Calculated properties

[HSE06+D3(BJ)] La2IBr5 [Cm]: harmonic mean of the directional hole effective masses = 0.779 m_0, VRH shear modulus G = 14.85 GPa, E_Hill = 37.56 GPa, Γ-point frequency of the computational cell's topmost phonon branch = 167.9 cm⁻¹, alloy formation enthalpy from the Cmcm parent compounds LaI₃ and LaBr₃ = 9.713 meV/atom, Voigt-Reuss-Hill Poisson ratio ν_VRH = 0.264
[r²SCAN] LiGeP [R3m]: harmonic mean of the directional hole effective masses = 0.458 m_0
[r2SCAN+D3(BJ)] In2GaTeSe2 [P3m1]: harmonic mean of the directional hole effective masses = 0.276 m_0
[r²SCAN] Na₂HgSnSeS₃ [P1]: harmonic mean of the directional hole effective masses = 0.692 m_0, VRH shear modulus G = 7.77 GPa, E_Hill = 21.39 GPa, Γ-point frequency of the computational cell's topmost phonon branch = 341.0 cm⁻¹, alloy formation enthalpy from the I4̄ parent compounds Na₂HgSnSe₄ and Na₂HgSnS₄ = 0.887 meV/atom, Voigt-Reuss-Hill Poisson ratio ν_VRH = 0.377
[r²SCAN] MgGeN2 [P3m1] (remark: doubtful): harmonic mean of the directional hole effective masses = 0.633 m_0
[rev-vdW-DF2] InGaAlBAs4 [I-4]: harmonic mean of the directional hole effective masses = 0.103 m_0
[HISS] K₂GeSeTe [P2₁/m]: harmonic mean of the directional hole effective masses = 0.458 m_0
[r²SCAN] CaSnTi2O6 [Amm2]: harmonic mean of the directional hole effective masses = 1.272 m_0, VRH shear modulus G = 52.65 GPa, E_Hill = 133.4 GPa, Voigt-Reuss-Hill Poisson ratio ν_VRH = 0.267, longitudinal wave speed cL in a polycrystal = 6.046 km/s
[PBEsol] Ti₂PtNiGe₂ [P4̄m2]: harmonic mean of the directional hole effective masses = 0.725 m_0, VRH shear modulus G = 75.56 GPa, E_Hill = 196.3 GPa, stiffness matrix element C11 = 266.1 GPa, stiffness matrix element C12 = 85.22 GPa
[PBEsol] Cd₃HgZn₂Te₆ [P3m1]: harmonic mean of the directional hole effective masses = 0.112 m_0, VRH shear modulus G = 16.20 GPa, E_Hill = 43.23 GPa, stiffness matrix element C11 = 65.20 GPa, stiffness matrix element C12 = 34.05 GPa
[PBEsol] FrTl2NbSe3S [Cm]: harmonic mean of the directional hole effective masses = 0.554 m_0, VRH shear modulus G = 7.19 GPa, E_Hill = 19.18 GPa, Γ-point frequency of the computational cell's topmost phonon branch = 428.6 cm⁻¹, alloy formation enthalpy from the I4̄2m parent compounds FrTl₂NbS₄ and FrTl₂NbSe₄ = -4.764 meV/atom, Voigt-Reuss-Hill Poisson ratio ν_VRH = 0.334
[PBEsol] Ba₂CuO₂F [R3̄m] (remark: doubtful): harmonic mean of the directional hole effective masses = 5.097 m_0
[PBEsol] CsRbAu₂F₈ [Imm2] (remark: doubtful: two programs disagree under PBEsol): harmonic mean of the directional hole effective masses = 2.855 m_0
[r²SCAN] Y3GaAlN5 [R3m] (remark: doubtful): harmonic mean of the directional hole effective masses = 5.455 m_0
[r²SCAN] BeZnCd₄S₆ [Cm]: harmonic mean of the directional hole effective masses = 0.475 m_0, Γ-point frequency of the computational cell's topmost phonon branch = 484.4 cm⁻¹, alloy formation enthalpy from the Cmc21 parent compounds BeCd₂S₃ and ZnCd₂S₃ = 3.411 meV/atom
[r²SCAN] BaTiN₂ [P4/nmm] (remark: doubtful): harmonic mean of the directional hole effective masses = 0.846 m_0
[PBEsol] LuZr₂NbO₈ [I4̄] (remark: doubtful): harmonic mean of the directional hole effective masses = 1.957 m_0
[r²SCAN] Ga₅PAs₄ [Imm2]: harmonic mean of the directional hole effective masses = 0.175 m_0
[r²SCAN] Pb₃Sn₂Se₂Te₃ [R3m] (remark: doubtful): harmonic mean of the directional hole effective masses = 0.114 m_0
[PBEsol] CaPb₂F₆ [Immm]: harmonic mean of the directional hole effective masses = 3.018 m_0, VRH shear modulus G = 25.74 GPa, E_Hill = 69.56 GPa, Voigt-Reuss-Hill Poisson ratio ν_VRH = 0.351, longitudinal wave speed cL in a polycrystal = 4.111 km/s
[PBEsol+D3(BJ)] CsLiCdTe2 [I-4m2]: harmonic mean of the directional hole effective masses = 0.327 m_0
[OFR2] MgZnCd5Te7 [Cm]: harmonic mean of the directional hole effective masses = 0.258 m_0
[r²SCAN] InGa₆P₇ [R3m]: harmonic mean of the directional hole effective masses = 0.336 m_0
[r²SCAN] Zn3HfTi2N6 [C2/m] (remark: doubtful): harmonic mean of the directional hole effective masses = 0.356 m_0
[r²SCAN] SrIn₂SnO₆ [R3̄] (remark: doubtful): harmonic mean of the directional hole effective masses = 2.499 m_0
[PBEsol] Cs₃Na₃P₂ [R3̄m]: harmonic mean of the directional hole effective masses = 1.642 m_0, VRH shear modulus G = 4.48 GPa, E_Hill = 12.03 GPa, stiffness matrix element C11 = 19.10 GPa, stiffness matrix element C12 = 7.54 GPa
[LDA] CdZnSi2SbP3 [P1]: harmonic mean of the directional hole effective masses = 0.223 m_0, alloy formation enthalpy from the I4̄ parent compounds CdZnSi₂P₄ and CdZnSi₂Sb₄ = 35.18 meV/atom
[BLYP] AlVO₄ (aluminum vanadate) [F4̄3m] (remark: doubtful): harmonic mean of the directional hole effective masses = 1.850 m_0
[AM05] Sc₂HfO₅ [C2/c] (remark: doubtful): harmonic mean of the directional hole effective masses = 2.128 m_0
[OFR2] Al₄P₃As [P4̄m2]: harmonic mean of the directional hole effective masses = 0.356 m_0
[HSE06] CaIn₂S₃O [Cm] (remark: doubtful): harmonic mean of the directional hole effective masses = 0.652 m_0
[AM05] Mg₂AlBiO₆ [R3] (remark: doubtful): harmonic mean of the directional hole effective masses = 2.229 m_0